Formula	System	Method	Remark	Result
W<sub>0.5</sub>Ir<sub>0.4</sub>Ta<sub>0.1</sub> glass	-	r2SCAN	a learned potential made the glass; this method failed its lab check	total thermal conductivity (T = 600 K) 9.98 W/(m·K)
amorphous Ga<sub>0.4</sub>O<sub>0.6</sub>	hydrogen at an interstitial site	HSE06	this method failed its lab check; a learned potential made the glass; often metastable	σ[ε(+1/-1)] over sites, level referenced to the VBM 0.26 eV
amorphous Sr50Zr50 oxide	-	r2SCAN+rVV10	a learned potential made the glass	high-frequency dielectric constant 3.77; zero-frequency dielectric constant 16.4
amorphous Sn15Te85	-	r2SCAN+rVV10	a learned potential made the glass; this method failed its lab check; its conductivities tend to be low	thermal conductivity at 600 K from Allen-Feldman theory 0.163 W/(m·K)
amorphous AlN	interstitial K, mean over sites	r2SCAN	the same calculation in HSE06 failed its lab check in oxides; a learned potential made the glass	transition level ε(+/0) measured from the VBM 2.29 eV
amorphous MgO-doped SiO<sub>2</sub> (13 mol% MgO)	-	r2SCAN+rVV10	a learned potential made the glass; the cells have voids	harmonic specific heat at 100 K 0.268 kJ/(kg K); harmonic specific heat at 150 K 0.422 kJ/(kg K); harmonic specific heat at 200 K 0.551 kJ/(kg K); harmonic specific heat at 250 K 0.660 kJ/(kg K); harmonic specific heat at room temperature 0.750 kJ/(kg K); harmonic specific heat at 400 K 0.888 kJ/(kg K)
amorphous Si<sub>0.81</sub>Al<sub>0.12</sub>Zr<sub>0.07</sub>O<sub>0.5</sub>N<sub>0.96</sub>	-	r2SCAN+rVV10	a learned potential made the glass; this method failed its lab check; its conductivities tend to be low	thermal conductivity at 600 K from Allen-Feldman theory 1.46 W/(m·K)
amorphous La<sub>2</sub>O<sub>3</sub>-TiO<sub>2</sub> (39.9 mol% La<sub>2</sub>O<sub>3</sub>, balance TiO<sub>2</sub>)	-	r2SCAN+rVV10	a learned potential made the glass; this method failed its lab check; its conductivities tend to be low	thermal conductivity at 100 K from Allen-Feldman theory 0.394 W/(m·K); thermal conductivity at 150 K from Allen-Feldman theory 0.536 W/(m·K); thermal conductivity at 200 K from Allen-Feldman theory 0.639 W/(m·K); thermal conductivity at 250 K from Allen-Feldman theory 0.711 W/(m·K); thermal conductivity at 400 K from Allen-Feldman theory 0.826 W/(m·K); thermal conductivity at 500 K from Allen-Feldman theory 0.861 W/(m·K)